Calculated properties

1. Ag2Ca in C2/c: r2SCAN meta-GGA calculated band-gap energy 0.00 eV